DFT results

Task: estimate the r²SCAN+rVV10 result for rhombohedral IrSF (space group R3m).
Answer: shear modulus 31.4 GPa, Young's modulus 80.4 GPa, Poisson ratio 0.28, density 8.55 g/cm³, hydrostatic bulk modulus 43.5 GPa and universal anisotropy index 5.1